Within ωB97X-D3(BJ), gaseous Co(acac)(C4H6)⁻ (quartet, anion of: (acetylacetonato)(butadiene)cobalt) (remark: a ground state's spin is unsure) is found to have a center-to-ligand d_min(Co–O) of 2.069 angstrom, a longest center-to-ligand Co–O distance of 2.075 angstrom, a center-to-ligand d_min(Co–C) of 2.098 angstrom, a longest center-to-ligand Co–C distance of 2.360 angstrom, a smallest C4H6-Co-O angle of 112 degrees and a largest C4H6-Co-O angle of 159 degrees.